Within r2SCAN, Zr substituting for Ti (3-fold site) in Hf2Ti3N4 [P-3m1] (1 in 12) is found to have a D(E) averaged from about 0.4 eV below to about 0.4 eV above EF of 0.444 states/eV per atom.
Within HSE06, H4MnO2Cl2 [C2/m] (remark: not the ground state) is found to have a computed energy band gap of 4.88 eV.
A neutral vacant Sc site (VSc) in Sc2Rh5AlB2 [P4/mbm] (relative to the pure elements, supercell of 40 atoms) was studied in optB88-vdW (remark: doubtful: it includes the strain energy of another functional's geometry), where its defect formation energy equals 3.72 eV.
ordered Sc3AsTe1.5Se0.5 [C2/m] was studied in r2SCAN, where its cell parameter a equals 17.62 Å, its lattice parameter b equals 3.985 Å and its length of lattice vector c equals 8.100 Å.
Within TM, a neutral Si vacancy (site 4 of 6) in SnSi3C [Cm] (30-atom cell) (remark: doubtful: the cells may differ in a second way, such as a distortion that only some of them made, so their differences needn't come from the stated change) is found to have a D(E) averaged from about 0.4 eV below to about 0.4 eV above EF of 0.160 states/eV per atom.
Pd on the Pt site (PdPt) (next to 12 Pt) in RhPt4 [R-3m] (1 in every 28 substituted) was studied in HSE06 (remark: doubtful: it includes the strain energy of another functional's geometry), where its substitution energy E_sub equals -0.12 eV.
the ScGeO(100) surface [P4/nmm] (5.5 Å thick film) was studied in mBEEF (remark: doubtful: it includes the strain energy of another functional's geometry), where its surface energy σ equals 1.11 J m-2.
Within HISS, Fr2Ni3S4 [Fmmm] is found to have a computed energy band gap of 2.93 eV.
the SrLa4Se5(110) surface [I4/mmm] (6.0 Å thick film) was studied in HSEsol, where its WF equals 2.48 eV.
Within rVV10, a sheet of Bi2SSe2 [R3m] (1 layer) is found to have an electron effective mass of 0.11 mₑ.
Ga6P3As2Sb [Cm] was studied in r2SCAN+D4, where its computed max. energy gap near EF equals 0.682 eV and its computed energy gap between occupied and unoccupied states equals 0.682 eV.
the SrIrSi(001) surface [P2_13] (9.7 Å thick film) was studied in r2SCAN+D3(BJ), where its WF equals 2.08 eV.